Simulation summary

Compound  Symmetry  Theory  Remark  E_f [eV atom⁻¹]
Cs2PtBr3F3  Fmm2  DFT-PBEsol  -  -1.65
tetragonal HfN2Ti  P4/mmm  RPBE  -  -1.47
tetragonal ClFLi2  P4/mmm  PBE+D3(BJ)  -  -2.35
monoclinic Pd2SSe3  P21  optB88-vdW  doubtful: it includes the strain energy of another functional's geometry  -0.25
tetragonal Li8O3S  P-42m  DFT-PBE  doubtful: it includes the strain energy of another functional's geometry  -1.46
PbCdSe2  P-6m2  PET-OMAD-S (machine-learned potential)  doubtful: it includes the strain energy of another functional's geometry  -0.25
monoclinic Ge3N8Si2Sn  Pm  DFT-r2SCAN  -  -0.41
NaAg2NiF6  P1  PBE+U  -  -1.96
orthorhombic O3PbZr  Pnma  DFT-PBEsol  doubtful: it includes the strain energy of another functional's geometry  -2.56
orthorhombic BGaNSb  Pmm2  DFT-PBE  -  0.01
Ag3Fe3CrO8  C2/m  PBE+U  -  -1.35
monoclinic C2CsLuO6  C2/c  SevenNet-0 (machine-learned potential)  -  -2.22
Mg2CoBiO6  Cmcm  PBE+U  -  -1.90
PbSi3Ge4  P-4m2  PW91  -  0.15
trigonal Cd2S3TeZn2  P3m1  DFT-r2SCAN  -  -0.72
orthorhombic MgSe2Sn  Pmn21  DFT-PBEsol  doubtful: the cell's symmetry or starting geometry may have kept it from a lower structure  -0.70